Simulation summary

Mg₂BeB₂O₆ (#34) by DFT (PBEsol) (remark: doubtful: the cell and its end members may not have kept one structure) → enthalpy of mixing ΔH_mix from the Pnnm end members Mg₃B₂O₆ and Be₃B₂O₆ 70.66 meV per atom